r2SCAN+U gives NaUBr₆ (space group C2, #5) a me* (13° from [101]) of 13 m_e, a b-axis electron effective mass of 17 m_e and a me* (13° from [10−1]) of 24 m_e.
r2SCAN+rVV10 gives KGdS₂ (space group R-3m, #166) an electron mass m* in the basal (ab) plane of 0.64 m_e and an electron m* (∥ c) of 0.79 m_e.
DFT-r2SCAN gives RbTlMoO₄ (space group P2₁/m, #11) a me* (19° from [10−1]) of 1.2 m_e, a b-axis electron effective mass of 2.0 m_e and a me* (11° from [101]) of 2.4 m_e.
r2SCAN+rVV10 predicts that ordered CsGdTe₀.₅S₁.₅ (space group P3m1, #156) has an electron mass m* in the basal (ab) plane of 0.56 m_e and an electron m* (∥ c) of 0.66 m_e.
DFT-r2SCAN predicts that RbK2GdNb2O8 (space group P-3m1) has an electron mass m* in the basal (ab) plane of 0.90 m_e and an electron m* (∥ c) of 2.1 m_e.
r2SCAN+U predicts that LiVSi₂O₆ (space group C2/c, #15) has an electron mass 5° off the a-axis of 30 m_e and a b-axis electron effective mass of 40 m_e.
DFT-r2SCAN gives RbBa(BF₄)F₂ (space group P1, #1) an electron effective mass me* at 11° from the (001) normal of 0.57 m_e, a me* (7° from [110]) of 0.63 m_e and a me* (11° from [1−10]) of 0.66 m_e.
r2SCAN+rVV10 gives Na₃Tl₃CaCl₈ (space group R-3m, #166) an electron mass m* in the basal (ab) plane of 0.58 m_e and an electron m* (∥ c) of 0.71 m_e.
r2SCAN+rVV10 predicts that CsRb₂CuO₂ (space group Pnnm, #58) has a b-axis electron effective mass of 0.42 m_e, an electron effective mass along the a axis of 0.65 m_e and an electron m* (∥ c) of 0.72 m_e.
r2SCAN+rVV10 gives KSn₃Br₇ (space group C2/m, #12) a me* (5° from [101]) of 0.26 m_e, a b-axis electron effective mass of 0.35 m_e and an effective electron mass at 21° to the c direction of 2.4 m_e.
DFT-r2SCAN predicts that NaYbSiO₄ (space group Pnma, #62) has a b-axis electron effective mass of 21 m_e.
r2SCAN+U+rVV10 predicts that MnHAsO₄·H₂O (space group P2₁, #4) has a CB effective mass me* at 8° from the a* direction of 0.44 m_e, an effective electron mass at 8° to the c direction of 0.49 m_e and a b-axis electron effective mass of 0.51 m_e.